SevenNet-l3i5 (machine-learned potential) gives the (110) surface of ZnO2 [Pa-3] (5.2 Å film) a surface energy per unit area of 1.11 J m-2.
DFT-r2SCAN predicts that a neutral vacancy on the nitrogen sublattice (V_N) (next to 3 Mo and 3 W) in Ta2W2MoN5 [P-6m2] (relative to the pure elements, supercell of 40 atoms) has an E_f of 0.20 eV.
AM05 gives an arsenic-for-germanium substitution (As_Ge) in Mg2Co2Ge [C2/m] (site fraction 1/6) (remark: doubtful) a M_tot per cell of 0.108 μ_B and a largest single-site spin moment (m_max) of 0.013 μ_B.
BEEF-vdW predicts that Ta5Rh4Pt [P4/mmm] (remark: doubtful: it includes the strain energy of another functional's geometry) has a formation energy of -0.47 eV/atom.
DFT-r2SCAN gives Br substituting for O (site 2 of 2) in Ba2SrO3 [Immm] (16.7% Br) a lattice parameter a of 3.903 angstrom, a lattice constant b of 5.622 angstrom, a unit-cell edge length c of 12.08 angstrom, a mean distance between the dopant and its 6 nearest neighbours of 3.103 angstrom and a relative change in volume per atom of 11.02 %.
DFT-PBEsol gives a phosphorus-for-titanium substitution (P_Ti) in anatase titanium dioxide [I4_1/amd] (site fraction 1/10) (remark: doubtful) a M_tot per cell of 0.084 μ_B and a largest single-site spin moment (m_max) of 0.013 μ_B.
MACE-MPA-0 (machine-learned potential) gives NiCoRuSi2 [Pmma] a bulk modulus B of 216 GPa.
DFT-PBEsol gives a (101)-oriented surface of LaAgF4 [P4/mmm] (film thickness 6.6 Å) a calculated VBM–CBM gap of 2.80 eV.
HSE06@PBE predicts that a sheet of Ga2SeS [R3m] (3 layers) (remark: doubtful) has a valence band maximum below the vacuum level of 6.31 eV.
DFT-PBEsol predicts that a (001)-oriented surface of C54 titanium digermanide [Fddd] (film thickness 8.7 Å) has a mean NN distance of 2.613 angstrom, a vertical distance between the film's topmost and bottommost nuclei of 6.774 angstrom and a smallest interatomic separation of 2.560 angstrom.
r2SCAN+SOC gives a (100)-oriented surface of GaAl4AsSb4 [Imm2] (film thickness 4.3 Å) (remark: doubtful: it includes the strain energy of another functional's geometry) a surface energy per unit area of 0.53 J m-2.
DFT-PBEsol predicts that the (100) surface of VPd5 [Cmmm] (5.8 Å film) (remark: doubtful) has a spin polarisation of the electronic states near the Fermi level of 48.14 %.
DFT-r2SCAN gives a carbon-for-oxygen substitution (C_O) in ruthenium(IV) oxide [Pa-3] (site fraction 1/16) a DOS within ~0.4 eV of E_F of 0.521 states/eV per atom.
DFT-r2SCAN gives a nickel-for-ruthenium substitution (Ni_Ru) in Y2RuCo [P4/mmm] (site fraction 1/8) a DOS within ~0.4 eV of E_F of 0.572 states/eV per atom.
DFT-PBEsol gives Ru2CoAl3 [Fmmm] (remark: doubtful) a DOS within ~0.4 eV of E_F of 0.688 states/eV per atom.
DFT (LDA) gives MnSeTe [P3m1] a DOS within ~0.2 eV of E_F of 0.753 states/eV per atom, a mean Fermi velocity ⟨v_F⟩ of 2.998 10⁵ m/s, a spin polarisation of the electronic states near the Fermi level of -41.37 %, a largest single-site spin moment (m_max) of 2.382 μ_B, an E_MAE (easy axis > 0) of 0.137 meV atom⁻¹ and a K_MCA (> 0 for an easy axis) of 1.079 MJ/m³.